DFT results

- w-AlN, B_Al–C_N center, charge 0, spin 1/2, about C1 symmetry, nucleus: N with 1 B at 1.66 Å and 3 Al at 1.91 to 1.92 Å, 2.66 Å from the atom with the most spin: r2SCAN on HSE06 geometries (remark: in a test radical the isotropic part was over 25% off the all-electron value) ¹⁴N isotropic hyperfine coupling constant 8.40 MHz, axial part b of the ¹⁴N hyperfine interaction (A∥ = a_iso + 2b) 2.19 MHz